{"formula": "RbBa₂Pt₈(001)", "sg": "No. 8", "case": "another cut", "xc": "r²SCAN", "surface energy [J/m2]": 0.65}
{"formula": "Ti₂In₂N", "sg": "No. 164", "xc": "r²SCAN", "formation energy [eV/atom]": -0.84}
{"formula": "HoPSe₄", "sg": "No. 2", "xc": "HSE06", "remark": "4f levels left out", "computed least direct gap [eV]": 2.04, "computed band gap with spin-orbit coupling [eV]": 1.95}
{"formula": "AlAsI₄Br₂", "sg": "No. 2", "xc": "r2SCAN+rVV10", "density [g/cm³]": 4.35, "energy above competing phases [meV/atom]": 20, "cohesive energy [eV/atom]": 2.57}